Computed values

Sc6Mg2N [Fm-3m], (111) slab, film thickness 20.9 Å
functional: DFT-r2SCAN
surface energy: 1.28 J m⁻²

sodium metathioantimonite, (001) thin film, thickness of about 11 Å, with substitution of the outermost Na by Ag
functional: optB88-vdW
electron affinity: 4.93 eV

Pt6ZnSb [Fm-3m], neutral Zn vacancy, 32-atom cell, from the pure elements
functional: DFT-HSE06
remark: doubtful: it includes the strain energy of another functional's geometry
energy of formation: 2.35 eV

MgV5Ru6, (001) film, about 13 Å thick ({110} on the underlying cubic axes), with Fe for the outermost Ru
functional: AM05
remark: doubtful
magnetic moment per atom: 0.05 μB per atom

NbMo11Al4 [I-42m], neutral Nb-on-Mo antisite (site 3 of 3), 32-atom cell, from the pure elements
functional: PET-OMAD-S (machine-learned potential)
energy of formation: 0.05 eV

In6PtSr2 [P-3m1], (10-10) slab, film thickness 11.2 Å
functional: SCAN+rVV10
electron work function: 3.14 eV

BiSF [Pnma], sheet, 3 layers
functional: HSE06+D3(BJ)
calculated minimum direct energy gap: 2.697 eV

RuBaP [P4/nmm]
functional: vdW-DF2
formation energy: -0.78 eV atom⁻¹